[r²SCAN] Ta-Co-Al compound Ta4CoAl [P4/mcc], (110)-oriented surface, 8.8 Å film: γ_surf = 2.98 J/m2